DFT results

With r2SCAN+rVV10, we obtain for an orthorhombic (Pca2_1) Hf0.5Zr0.5O2(001) ferroelectric capacitor with Ti-terminated TiN(111) electrodes at zero bias (8 cation planes thick, ordered alloy, rock-salt TiN strained to fit the film, single domain, polarization counted from cubic fluorite, with Sn in place of all the outermost cations at its top interface, polarized toward the top interface, at the interface that the polarization points toward) (remark: not checked against measurements; an interface reacted) an areal density of contacts from the film's O to the electrode's Ti of 22.7 per nm², a shortest length of contacts from the film's O to the electrode's Ti of 2.00 Å, a mean length of contacts from the film's O to the electrode's Ti of 2.04 Å, an areal density of contacts from the film's Sn to the electrode's Ti of 22.7 per nm², a shortest length of contacts from the film's Sn to the electrode's Ti of 2.88 Å and a mean length of contacts from the film's Sn to the electrode's Ti of 3.19 Å.